Within RPBE//rev-vdW-DF2, CH3CCH_ads → CH2CCH_ads + H_ads on aluminum-terminated RuAl(100) is found to have a transition-state energy relative to the gas-phase reactant of 0.62 eV.

Within RPBE//rev-vdW-DF2, the reaction Mo(C6H6)2* → Mo(cyclo[CCHCHCHCHCH])(C6H6)* + H* on Mo(111) is found to have a transition-state energy relative to the gas-phase reactant of 0.90 eV.

SiBr3I* → SiBr3* + I* on the Si-terminated tetragonal MoSi2(112) surface was studied in rev-vdW-DF2 (remark: this method missed its lab check), where its transition-state energy relative to the gas-phase reactant equals -0.58 eV.

Within optB88-vdW//rev-vdW-DF2, CH3CH2OH* → CH3CHOH* + H* on ethylbenzene-precovered Ru(0001) (1.3 molecules/nm²) (1.59 nm² cell, PhEt: ethylbenzene) (remark: the same calculation in rev-vdW-DF2 missed its lab check on clean surfaces' barriers; any barrier to entering the layer is left out) is found to have a transition-state energy relative to the gas-phase reactant of 0.13 eV.

Within rev-vdW-DF2, AlHF2(a) → AlHF(a) + F(a) on the Ir(111) facet (remark: this method missed its lab check; the barrier may be too low, as DFT didn't follow the whole path; the barrier may be far too high, as the path may not begin at the reactant's lowest pose) is found to have a transition-state energy relative to the gas-phase reactant of -0.06 eV.

Si3H8* dissociation to SiH3SiH2* and SiH3* on the silicon-terminated (021) surface of C49-phase TiSi2 (a < c < b setting) was studied in RPBE//rev-vdW-DF2 (remark: further bonds break past the saddle), where its transition-state energy relative to the gas-phase reactant equals 0.43 eV.

Within optB88-vdW//rev-vdW-DF2, the reaction I2* → 2 I* on Al-terminated θ-CuAl2(001) (remark: the same calculation in rev-vdW-DF2 missed its lab check; the path may rise further; only an estimate, as no saddle converged; a reactant or product has no intact minimum) is found to have a transition-state energy relative to the gas-phase reactant of -1.72 eV.

Within optB88-vdW//rev-vdW-DF2, CH3CH2OH* → CH3CHOH* + H* on Rh(111) already carrying 6.0 × 10¹⁴ Cl adatoms/cm² (supercell area of 1.01 nm²) (remark: the same calculation in rev-vdW-DF2 missed its lab check on clean surfaces' barriers; any barrier to entering the layer is left out) is found to have a transition-state energy relative to the gas-phase reactant of -0.07 eV.

the bond-breaking step that turns adsorbed CH3Cl into adsorbed CH3 plus chlorine adatom on Al/Ni-terminated NiAl(110) was studied in RPBE//rev-vdW-DF2, where its transition-state energy relative to the gas-phase reactant equals 1.05 eV.

Within RPBE//rev-vdW-DF2, Pt(acac)2(ad) → Pt(acac)(ad) + acac(ad) on the (111) face of platinum (acac: acetylacetonate) (remark: DFT didn't follow the whole path; the saddle is mainly another motion than the bond's breaking) is found to have a transition-state energy relative to the gas-phase reactant of 1.29 eV.

Within rev-vdW-DF2, the reaction AlH2(CH3)* → AlH(CH3)* + H* on Al/Ir-terminated IrAl(110) (remark: this method missed its lab check) is found to have a transition-state energy relative to the gas-phase reactant of -3.69 eV.

SiHF3_ad → SiF3_ad + H_ad on IrSi (011) (Si-terminated, axes b < a < c) was studied in RPBE//rev-vdW-DF2, where its transition-state energy relative to the gas-phase reactant equals 0.39 eV.